Computed values

PdSnSe4 (palladium tin selenide) (space group C2/m), initial space group C2/m by rVV10 → mean atomic volume 24.3 Å3/atom
MgLu2B6 (magnesium lutetium boride) (space group P63/mmc) by DFT (r2SCAN) → density 7.582 g/cm3, mean distance to the closest neighbouring atom 2.082 Å, lattice parameter a 5.506 Å, c 7.326 Å
Sc2PSe (space group Pmmn), (001) plane strained biaxially by +0.75% by DFT-PBEsol → mean atomic volume 19.1 Å3/atom
Rh2O3(II)-type Fe2O3, (100) plane strained biaxially by -1.5% by hybrid DFT (HSE06) → largest local magnetic moment (spin contribution) 4.258 μB [measured: unstrained Fe2O3 (α, corundum, R-3c): ordered moment = 5 μB (for Fe, approximate, neutron diffraction)]
Co-Ni compound CoNi3 (space group P-6m2), (0001)-plane biaxial strain: +1.5%, cell clamped out of plane by DFT (r2SCAN) → net magnetization 1.04 μ_B/atom [measured: unstrained Co0.25Ni0.75 (alloy, Fm-3m): saturation moment per atom = 0.89 μB]
Ba2MnN3 (space group P-1) by DFT-PBEsol (remark: doubtful) → E_form -0.89 eV atom⁻¹
C11H20N2O3 (space group P1), at 2 GPa by rVV10 (remark: doubtful: the cell isn't fully relaxed) → hole eff. mass (directional harmonic avg.) 4.215 m₀
Rh-Pd-Zn compound RhPd4Zn5 (space group P4/mmm) by PET-MAD-S 1.6 (machine-learned potential) → E_form -0.59 eV atom⁻¹